| Formula | Space group | Case | Functional | Remark | Result |
|---|---|---|---|---|---|
| c-BN | - | antimony in an interstitial position, at the lowest point of the migration energy curve | r2SCAN meta-GGA | depends on the cell's size; a rival form or path lies close; not checked against measurements | lowest principal value of the force dipole tensor at defect charge q = +3, Fermi level at the top of the valence band (positive when it dilates the crystal) 53.7 eV; middle principal elastic dipole moment at charge +3, Fermi level at VBM (sign convention: positive expands the crystal) 63.9 eV; largest principal elastic dipole component, q = +3, Fermi level referenced to and set at the VBM (positive sign for lattice dilation) 63.9 eV |
| CH₂NH on θ-CuAl₂(101), Al/Cu termination | - | - | rev-vdW-DF2 | - | closest C(ads)–Al(surf) contact 2.01 angstrom; closest N(ads)–Al(surf) contact 1.91 angstrom; closest N(ads)–Cu(surf) contact 2.04 angstrom; maximum C–H bond distance in the adsorbate 1.11 angstrom; d(C–N) in the adsorbate 1.49 angstrom; d(N–H) in the adsorbate 1.03 angstrom |
| (110) surface of zinc-blende ZnS with a H₂S coverage of one per top Zn, one third of it dissociated into SH and H | - | etch step *Zn + *SH + HF(g) + NH3(g) → *Zn-F + H2S(g) + NH3(g) (HF turning SH into H2S, with NH3 as the proton's relay), A = 1.22 nm² per surface cell | r2SCAN+rVV10 | not checked against measurements | ΔEco-ads of the two molecules prior to reaction (negative means binding) -1.38 eV; energy of reaction between the separated reactants and the separated products 0.05 eV |
| MFM capacitor at V = 0 (film: Pca21 HfO₂ (001), both electrodes: W (110)) | - | 8 cation planes thick, bcc W strained to fit the film, abrupt single-domain model, polarization counted from cubic fluorite, with 1/2 O removed for each outermost cation at its top interface, polarized toward the top interface | r2SCAN+rVV10 | not checked against measurements | ratio of the out-of-plane polarization in the middle of the film to that of the bulk 95 % |
| a-SiO₂ between two TaN(001) contacts (4.0 extra O/nm²) | - | O atom (bonded to 1 Si at 1.64 Å and 1 Ta at 1.91 Å with an angle of 134°; 2.5 Å from the defect's centre; 2.0 Å into the amorphous SiO2 from the electrode's outer plane) at an O vacancy (3.9 Å into the amorphous SiO2 from the electrode's outer plane) in a stack | r2SCAN meta-GGA | one small model of the interface | Bader atomic charge QB(O) in the electronic ground state -1.41 e; number of extra electrons on the core-ionised atom in bands within approximately 1 eV of the Fermi level 0.00 |
| hydroxylated monoclinic HfO₂(1̄11) surface (2.3 terminal OH/nm², 2.3 bridging OH/nm²) | - | Hf atom (in C8H19HfO3; bonded to 3 O, and to 2 O of the surface) of the adsorbed product of the step O-Hf(OtBu)3* + H2O → O-Hf(OH)(OtBu)2* + tBuOH (earlier: Hf(OtBu)4 binds at O-H and loses OtBu as tBuOH), coverage = 0.76/nm2 | PBEsol ΔSCF on r2SCAN+rVV10 geometries | its lab check passed, but had no case like this; its calibration, in a metal, may not carry over; the product may have lower forms; less sure for a transition metal in a compound | binding energy Eb of the hafnium 4f7/2 level with respect to the vacuum level of the surface without adsorbates (calibrated to one measured line) 21.02 eV |
| α-cristobalite SiO2(101) with 4.9 single silanols per nm² | - | band of the Si-O stretch of OH bonded to Si (mixed with the bend of OH bonded to Si; motion of the slab's own bonds; 5 modes per cell) at the reacting site before the step O-H* + Hf(MeCp)2Me(OMe) → O-Hf(MeCp)Me(OMe)* + MeCpH, 1.6 nm² cell | rev-vdW-DF2 | not checked against measurements | IIR per cell (E ⊥ surface) 320 km/mol |
| non-crystalline Ga₂O₃ | - | O atom (bonded to 3 Ga; 2.08 Å from the defect) at an O vacancy with one H 2.1 Å away (charge -1; as H on metal; the missing O was bonded to 3 Ga; the metals nearest to the vacant site are Ga at 1.4 Å, Ga at 1.6 Å, Ga at 2.2 Å, Ga at 3.2 Å and Ga at 3.6 Å) | r2SCAN meta-GGA | such values missed their lab check; a learned potential made the glass; metals trap two of the electrons | ¹⁷O C_Q 6.48 MHz; EFG tensor asymmetry 0.51 |
| wurtzite AlN | P63mc | Fe on Al's site, net spin 4 μB at charge +1 and 5 μB at charge 0 | HSE06 hybrid DFT | such values missed their lab check | photoluminescence linewidth at 0 K for recombination of a conduction-band electron with the defect in charge state +1 0.55 eV |
| In-Ga-Zn oxide (amorphous, 3:2:1 metal atomic ratio) | - | O atom (bonded to 2 In and 1 Ga; 3.04 Å from the defect) at interstitial H (charge -1; as a hydroxyl; nearest metals Ga at 2.6 Å, Ga at 2.6 Å, In at 2.6 Å, Ga at 2.6 Å and In at 2.7 Å) | LAK on r2SCAN geometries | such values missed their lab check; a learned potential made the glass; it may ionize in a larger cell; metals trap two of the electrons, and in HSE06 such forms are almost never as stable as charge +1 | ¹⁷O C_Q 4.63 MHz |
| hydroxylated rutile SnO₂(110) with 4.7 terminal and 4.7 bridging OH groups per nm² | - | reaction O-H* + WF6 → O-WF5* + HF (first ligand exchange), lateral cell area of 1.29 nm² | HSE06-D3(BJ)//r2SCAN+rVV10 | not checked against measurements; other bonds change too; sensitive to the slab's thickness | pre-reaction adsorption energy, negative when bound -0.76 eV |
| amorphous In-Ga-Zn oxide (In:Ga:Zn = 1:3:2) | - | Ga atom (bonded to 4 O; to 5 O without the defect; 2.42 Å from the defect) at an O vacancy (charge +2; the missing O was bonded to 1 In, 2 Ga and 1 Zn; nearest metals In at 2.1 Å, Zn at 2.3 Å, Ga at 2.4 Å, Ga at 2.4 Å and In at 2.8 Å) | HSE06 on r2SCAN geometries | such values missed their lab check; a learned potential made the glass | ⁷¹Ga quadrupole coupling constant (C_Q) -11.8 MHz |
| reaction Al(C2H5)2(EtCp)* → Al(C2H5)2* + (EtCp)* on Al-terminated Ni2Al3(10-11) | - | - | optB88-vdW//rev-vdW-DF2 | the same calculation in rev-vdW-DF2 missed its lab check; an adsorbate's ring lies on the surface, and has nearly left its metal | activation barrier relative to the adsorbed reactant 0.00 eV |
| V_O–Cl complex near the interface of Al₂O₃ with As-terminated In₀.₅Ga₀.₅As(001) | - | 1.0 Å inside the amorphous Al₂O₃ layer from interface 1, the top As-terminated (001) In₀.₅Ga₀.₅As face | HISS | one site in one model; a metastable level in HSE06; the defect moves or rebonds away from this site; includes a wider rearrangement of the stack; the same calculation in HSE06 missed its lab check | 0/-1 trap level above the In₀.₅Ga₀.₅As valence band edge 0.45 eV |
| alpha-Al2O3 | R-3c | C on Al's site next to Zn on Al's site, charge +2, spin 1, about C1 symmetry | PBEsol on HSE06 geometries | - | total net spin on aluminum atoms -0.01 electrons; total net spin on carbon atoms 0.00 electrons; total net spin on oxygen atoms 1.95 electrons; total net spin on zinc atoms 0.07 electrons |
| polar o-phase ZrO₂ with Ce replacing 12.5% of the cations plane by plane, in adjacent cation planes normal to its a axis | - | variable-cell relaxation to zero stress, Zr₂₈Ce₄O₆₄ supercell | r2SCAN meta-GGA | - | average clamped static dielectric constant 28.6; static relative permittivity εr along the long axis a at constant strain 23.8; static relative permittivity εr along the b axis at constant strain 30.2; static relative permittivity εr along the polar c-axis at constant strain 32.0 |
| CdI₂-structured CaCl₂ homobilayer in antiparallel AbC AcB stacking | - | anion positions in capital letters, lowest atomic plane first | r2SCAN+rVV10 | - | interlayer distance between facing atomic planes 2.930 angstrom; rigid-layer shear (C) mode frequency 22.9 cm^-1; interlayer breathing mode frequency in the rigid-layer approximation 39.5 cm^-1 |
| uncovered Au(100) substrate | - | recoil ejection of Au from the surface, kick along the outward normal to the outermost Au, 8 Au-Au bonds to the surface, 1.35 nm² cell at 0 K | r2SCAN meta-GGA | this method missed its lab check on differences between elements' cohesive energies | energy cost of removing a neutral gold atom with all atomic positions fixed 3.95 eV |
| MgO | Fm-3m | S migration by the interstitial mechanism, path: the lowest for long-range travel within one plane, charge +2 | HSE06 hybrid DFT | a rival form or path lies close; not checked against measurements | volume of migration, defined as +∂Em/∂p -2.7 Å^3; strain derivative of the migration barrier for biaxial strain in the (001) plane (tensile positive), minimum over orientations -110 meV/%; maximum ∂Em/∂ε_biax over orientations, (001) plane, tensile strain positive 112 meV/%; min. dE_m/dε over orientations (uniaxial stress ∥ [110], tensile ε > 0) -81 meV/%; upper limit over orientations of the slope of hopping barrier versus tensile strain, uniaxial loading along [110] 136 meV/% |
| amorphous In-Ga-Zn oxide (In:Ga:Zn = 4:1:1) | - | Ga atom (bonded to 5 O; 2.54 Å from the defect) at interstitial H (charge +1; as a hydroxyl; nearest metals Zn at 2.3 Å, Ga at 2.5 Å, In at 2.6 Å, In at 3.4 Å and In at 3.4 Å) | HSE06 on r2SCAN geometries | such values missed their lab check; a learned potential made the glass; includes a lasting rearrangement of the glass | ⁷¹Ga quadrupole coupling constant (C_Q) 13.1 MHz |
| Ir(111)-(2×2) with 0.25 ML of O in fcc sites | - | O atom (bonded to Mo, and to Ir of the surface) of intact adsorbed MoOCl4, coverage = 0.98/nm2 | PBEsol ΔSCF on r2SCAN+rVV10 geometries | not checked against measurements; at best metastable, as a reacted form is lower | BE(O 1s) + Φ(adsorbate-free surface) − BE(O 1s, O bonded to Mo in MoOCl₄ gas) -2.89 eV |
| gaseous SiCl2(NHMe2) | - | name: dichloro(dimethylamine)silicon | G0W0@ωB97X-D3(BJ)//ωB97X-D3(BJ) | - | binding energy of occupied level 7 counted down from the HOMO, degenerate levels counted once 12.8 eV; binding energy of occupied level 8 counted down from the HOMO, degenerate levels counted once 14.7 eV; binding energy of occupied level 9 counted down from the HOMO, degenerate levels counted once 15.4 eV; binding energy of occupied level 10 counted down from the HOMO, degenerate levels counted once 15.6 eV; binding energy of occupied level 11 counted down from the HOMO, degenerate levels counted once 16.7 eV; binding energy of occupied level 12 counted down from the HOMO, degenerate levels counted once 17.8 eV |
| In-Ga-Zn oxide (amorphous, 2:1:3 metal atomic ratio) | - | O atom (bonded to 1 In, 1 Ga and 1 Zn; 2.91 Å from the defect) at an O vacancy holding one H (charge +1; as H on metal; the missing O was bonded to 2 In and 1 Ga; nearest metals In at 2.1 Å, In at 2.3 Å, Ga at 2.7 Å, Zn at 3.0 Å and Ga at 3.2 Å) | LAK on r2SCAN geometries | such values missed their lab check; a learned potential made the glass; includes a lasting rearrangement of the glass | ¹⁷O C_Q 5.11 MHz |
| amorphous oxide of In and Ga in the atomic ratio 1:2 | - | O atom (bonded to 3 Ga; to 1 In and 2 Ga without the defect; 1.74 Å from the defect) at interstitial H (charge -1; as a hydroxyl; nearest metals Ga at 2.4 Å, In at 2.7 Å, Ga at 2.8 Å, Ga at 3.1 Å and Ga at 3.2 Å) | LAK on r2SCAN geometries | such values missed their lab check; a learned potential made the glass; metals trap two of the electrons, and in HSE06 such forms are almost never as stable as charge +1; includes a lasting rearrangement of the glass | ¹⁷O C_Q 3.99 MHz |